PBEsol predicts that rhombohedral Li₂Sc₂CO₂ in R-3m, #166 has an energy of formation of -1.9 eV/atom. r2SCAN gives trigonal GaSnAsO₆ in P312, #149 a shear modulus of 120 GPa and a Young's modulus of 306 GPa. r2SCAN gives trigonal LaMg₂VN₄ in P3₁21, #152 a volume of 14 Å³/atom. r2SCAN gives fluorite-type PtAl₂ in Fm-3m, #225 a bulk modulus of 144 GPa. r²SCAN+U predicts that Na3CaFe2(PO4)3 in R-3c has a largest atomic moment of 3.46 μB and a lead of parallel spins over the best other order of -4.2 meV per magnetic atom. r2SCAN predicts that cubic La₄Rh₆O₁₉ in I23, #197 has an energy of formation of -1.9 eV/atom. strained cells' levels (r²SCAN, without spin-orbit coupling) gives LiNbO3-type ZnSnO3 in R3c (temperature: 300, bands: hse06, carriers: electrons, doping: 19) an electrons' deformation potential of 8.1 eV. r2SCAN gives monoclinic AlCrP₂O₂N₄ in P2₁/m, #11 a largest atomic moment of 2.35 μB, a magnetisation of 0.00 T and a lead of parallel spins over the best other order of -119 meV per magnetic atom.